Crystal  Space group  Case  Functional  Remark  Mean density of states in a window of roughly ±0.2 eV centred on EF [states/eV per atom]
Ba₂Pt₆GaAs(11-20) slab  R-3m  slab thickness = 6.7 Å  HSE06  doubtful: the average over energy may be far from the value at the Fermi level itself, and can even change the other way  0.385